DFT results

- α-quartz SiO2(0001) with 9.7 geminal silanols per nm², after adding 2.8 HF per nm², one impact of a neutral 25 eV Ar atom, incident along the normal, aimed at a point 0.1 Å from the highest Si atom, on a line that passes 1.57 Å from H 1.6 Å above the top and 1.78 Å from O 1.6 Å above the top, slab at 0 K, at the moment of the greatest force on the projectile: PBEsol on r2SCAN geometries (remark: not checked against measurements; one trajectory, not a mean) system potential energy measured from that of the unperturbed target and the free projectile 8.97 eV